- monoclinic Pt2IrSc3 [C2/m]: hybrid DFT (HSE06) volume per atom 17.3 Å³/atom